{"compound": "Al11 Mn4", "space_group": "P-1", "system": "dilute Sn impurity", "method": "r²SCAN", "remark": "it replaces Al; with a chemical potential of -0.1 eV for the replaced atom", "dissolution energy from the elemental solute [eV]": 0.99}
{"compound": "C2 O1 Ti6", "space_group": "P42/mnm", "system": "dilute Rh impurity", "method": "r²SCAN", "remark": "it replaces Ti; with a chemical potential of -0.11 eV for the replaced atom", "dissolution energy from the elemental solute [eV]": 1.13}
{"compound": "hexagonal Ti5Si3", "system": "dilute Mg impurity", "method": "r²SCAN", "remark": "it replaces Ti; with a chemical potential of -0.71 eV for the replaced atom", "dissolution energy from the elemental solute [eV]": 0.72}
{"compound": "lautite (CuAsS)", "space_group": "Pnma", "system": "dilute N solute on S's site", "method": "r²SCAN", "remark": "with a chemical potential of -0.7 eV for the replaced atom", "dissolution energy from the elemental solute [eV]": 1.24}
{"compound": "EuZrSe3", "space_group": "Pnma", "system": "dilute Al solute", "method": "r²SCAN", "remark": "it replaces Zr; with a chemical potential of -3.01 eV for the replaced atom", "dissolution energy from the elemental solute [eV]": -0.90}
{"compound": "Co1 Ge1 Mn1", "space_group": "P3m1", "system": "dilute P impurity", "method": "r²SCAN", "remark": "it replaces Ge; with a chemical potential of 0.0 eV for the replaced atom", "dissolution energy from the elemental solute [eV]": -0.92}
{"compound": "body-centered cubic Mo", "system": "dilute Ga impurity", "method": "r²SCAN", "remark": "it replaces Mo", "dissolution energy from the elemental solute [eV]": -0.19, "enthalpy of solution at saturation [eV]": 0.56, "relaxation volume ΔV_rel [Å³ per solute atom]": -1.4, "strongest solute–vacancy binding energy among neighboring sites [eV]": 0.20}
{"compound": "B4 Nb1 Sc1", "space_group": "Immm", "system": "dilute Y impurity", "method": "r²SCAN", "remark": "it replaces Sc; with a chemical potential of -3.29 eV for the replaced atom", "dissolution energy from the elemental solute [eV]": -1.67}
{"compound": "C1 Ga1 Nb3", "space_group": "Cmcm", "system": "dilute Se impurity", "method": "r²SCAN", "remark": "it replaces Ga; with a chemical potential of -1.14 eV for the replaced atom", "dissolution energy from the elemental solute [eV]": -1.31}
{"compound": "eta-Ta2N3", "space_group": "Pnma", "system": "dilute Sc solute on Ta's site", "method": "r²SCAN", "remark": "Another defect let the crystal relax to a form that is 3 meV per atom lower, so the crystal may be unstable, though in a metal so small a gain may come from the sampling of k-points; with a chemical potential of -1.7 eV for the replaced atom", "dissolution energy from the elemental solute [eV]": -2.80}
{"compound": "C15 TiCo2", "system": "dilute Al impurity", "method": "r²SCAN", "remark": "it replaces Ti; with a chemical potential of -0.82 eV for the replaced atom", "dissolution energy from the elemental solute [eV]": -1.12}
{"compound": "Hf", "space_group": "P6/mmm", "system": "dilute Ge impurity", "method": "r²SCAN", "remark": "it replaces Hf", "dissolution energy from the elemental solute [eV]": -0.78, "relaxation volume ΔV_rel [Å³ per solute atom]": -5.0}
{"compound": "ScPdGe", "space_group": "P-62m", "system": "dilute Ca solute", "method": "r²SCAN", "remark": "it replaces Sc; with a chemical potential of -2.09 eV for the replaced atom", "dissolution energy from the elemental solute [eV]": -1.21}
{"compound": "Ta3Ni20B6", "space_group": "Fm-3m", "system": "dilute Mg solute", "method": "r²SCAN", "remark": "it replaces Ta; with a chemical potential of -1.67 eV for the replaced atom", "dissolution energy from the elemental solute [eV]": -0.77}
{"compound": "Zr4BN3", "space_group": "Pm-3m", "system": "dilute Ca solute on Zr's site", "method": "r²SCAN", "remark": "with a chemical potential of -0.35 eV for the replaced atom", "dissolution energy from the elemental solute [eV]": 0.30}
{"compound": "Ti8AlC4", "space_group": "I4/m", "system": "dilute Si solute", "method": "r²SCAN", "remark": "it replaces Al; with a chemical potential of -0.95 eV for the replaced atom", "dissolution energy from the elemental solute [eV]": -0.94}